At the DFT-r2SCAN level, Mn$_{3}$C$_{4}$ (space group Immm, No. 71) shows a density of states within about 0.2 eV of the Fermi level of 0.497 states/eV per atom, a spin polarisation near the Fermi level of -22.27 % and a largest spin moment on one atom of 3.210 μB. According to DFT-PBEsol, Fe$_{2}$Rh$_{3}$Pt$_{2}$Ni (space group Pmm2, No. 25) (remark: doubtful) has a density of states within about 0.2 eV of the Fermi level of 1.399 states/eV per atom.